Calculations on Rb2UBr4Cl2 (space group C2/m) with r2SCAN+U yield an opposite-spin valence band edge below the VBM of 0.95 eV and an energy of the other spin channel's band edge above the conduction band minimum of 0.93 eV.